Computed values

TASK run on O vacancy with 2 neighboring O replaced by 2 N, near the a-La₂O₃/a-SiO₂ interface, 1.8 Å into the a-La₂O₃ from interface 1 (remark: one site in one model; a metastable level in HSE06; the glass itself may hold the carrier; involves a charge at which two N have bonded as N2 or its anion; the defect moves or rebonds away from this site; includes a wider rearrangement of the stack; an unsure charge correction; the same calculation in HSE06 missed its lab check) finished: thermodynamic charge-state transition energy (+2/+1) measured from the valence band top of amorphous La₂O₃ = 4.10 eV
DFT (r2SCAN) run on oxygen vacancy near the a-La₂O₃/a-HfO₂ interface, 4.3 Å deep in the a-HfO₂ layer measured from interface 1, bonded to 3 Hf (remark: one site in one model; a nearby site is lower; a lower state of another sort isn't counted; includes a wider rearrangement of the stack; a lower structure may be missing; the same calculation in HSE06 missed its lab check) finished: thermodynamic charge-state transition energy (+2/+1) measured from the valence band top of amorphous La₂O₃ = 1.77 eV